First-principles data

Formula & System & Functional & Remark & Result \\
\hline
H-transfer step from adsorbed BHCl2 to the Mo(111) surface, BHCl2* → BCl2* + H* & - & r2SCAN+rVV10//rev-vdW-DF2 & not checked against measurements & surface reaction energy ΔE, each adsorbate in its own cell 0.38 eV \\
non-crystalline SiO2 with 4.1 surface OH groups per square nanometer & reaction [C2H2N3]* + Ru(EtCp)2 → EtCp* + [C2H2N3]Ru(EtCp) (Ru(EtCp)2 = bis(ethylcyclopentadienyl)ruthenium) at a full inhibitor layer of 1,2,4-triazole (bound by triazole + OH* → C2H2N3* + H2O; 3.4 per nm²), less one molecule per cell,, slab cell with a surface area of 1.45 nm² & ωB97M-V//r2SCAN+rVV10 & not checked against measurements; one patch of a glass that a learned potential made; the slab has a lower form & reaction energy to the fully separated products, referenced to the separated reactants 2.71 eV \\
*RuOF → *RuF + *O on Ru(0001) predosed with oxygen to 3.9 atoms nm⁻² & lateral cell area: 1.02 nm² & optB88-vdW//rev-vdW-DF2 & this method puts whole depositions too far uphill & surface reaction energy ΔE, each adsorbate in its own cell -0.19 eV \\